Simulation summary

Within r2SCAN0, SrSc7In7SnF48 [P1] is found to have an E_f of -3.60 eV per atom.
a ZnGa₂SiAs₄(1 0 0) slab [#111] was studied in r2SCAN+rVV10, where its specific surface energy equals 1.04 J m⁻².
Within r2SCAN, a neutral tantalum vacancy defect (Vac_Ta) in alpha-Ta₅Si₃ [#140] (Ta-rich conditions) is found to have a defect formation enthalpy ΔH_f of 2.51 eV.
Within r2SCAN, Pd9Ti12Se8S16 [R-3m] is found to have a density of 5.36 g/cm^3, a decomposition energy (negative if stable) of 68 meV per atom, an E_coh of 4.69 eV per atom and a D(E_F) of 0.41 per eV per atom.